Computed values

With PBEsol, we obtain for ErIrSi$_3$ in I4mm (-0.8% uniaxial strain along [001]) a mean atomic volume of 16.7 Å³ per atom.